{"compound": "F-43m CdS(110) on Pna21 BiInO3(010)", "method": "r2SCAN+rVV10 with HSE06 band edges", "VBO (film relative to the substrate) [eV]": 0.49}
{"compound": "zirconium monosilicide/Ga2AsP(001) interface", "method": "r2SCAN with HSE06 band edges", "remark": "this method failed a lab check: a barrier's change between two contacts on one III–V crystal; this method failed a lab check: a barrier's change between two nitrides or other such compounds on Si or Ge", "ΦBn [eV]": 0.93, "ΦBp [eV]": 0.88}
{"compound": "As incorporated on the N sublattice at the Al0.25Ga0.75N-on-GaN(0001) interface", "system": "0.71 × 10¹⁴ atoms per square centimeter", "method": "DFT (r2SCAN)", "interfacial segregation energy relative to bulk GaN [eV]": -0.02, "interfacial segregation energy relative to bulk Al0.25Ga0.75N [eV]": -0.32, "shift of the VBO and CBO (Al0.25Ga0.75N − GaN) [eV]": -0.06}
{"compound": "platinum ditelluride/α-Ga2O3(0001) interface", "method": "r2SCAN with HSE06 band edges", "remark": "this method failed its lab check", "ΦBn [eV]": 2.43, "ΦBp [eV]": 2.20}
{"compound": "Ti3Ir/amorphous hafnium oxide", "method": "DFT (r2SCAN)", "remark": "a learned potential made the glass; this method failed a lab check: effective work function on HfO₂", "effective gate work function φm,eff [eV]": 3.544}
{"compound": "yttrium disilicide (10-11) [P6/mmm]/magnesium diboride (0001) [P6/mmm] junction", "method": "r2SCAN+rVV10", "work of separation [J m⁻²]": 3.14, "closest atomic contact across the interface [angstrom]": 1.98, "contact potential difference Φ(film) − Φ(substrate) [eV]": -1.94}
{"compound": "R-3m PdCoO2(01-12) on Pm-3m RbHgF3(110)", "method": "r2SCAN+rVV10 with HSE06 band edges", "remark": "this method failed a lab check: a barrier's change between two metals on one substrate", "ΦBn [eV]": 1.20, "ΦBp [eV]": 1.02}
{"compound": "lanthanum oxychloride (001) [P4/nmm]/nickel monoaluminide (110) [Pm-3m] junction", "method": "r2SCAN+rVV10", "remark": "this method missed its lab check", "total (electronic + ionic) dielectric constant of the film's bulk phase along the interface normal": 10.5, "optical dielectric constant of the film's bulk crystal along the film normal": 3.95}